With DFT-LDA, we obtain for LiFeF3 (Cmc21) (-1.2% biaxial strain in the (001) plane) a highest spin moment of any atom of 3.535 μB, a total energy per atom referenced to zero strain of 1.681 meV/atom and a direction-averaged in-plane stress σip (positive for tension) of -1.738 GPa.
With HSE06@PBE, we obtain for a two-dimensional structure of Sb2Se3 an IP of 5.35 eV.
With DFT (PBEsol), we obtain for Pb2Cd (I4/mmm, No. 139) (at the lattice parameters of Pb2In) a mean nearest-neighbour distance of 3.315 Å and an average distance from the Cd site to its 10 nearest neighbors of 3.375 Å.
Calculations on a two-dimensional structure of PbO with HSE06 hybrid DFT yield a calculated bandgap of 3.40 eV.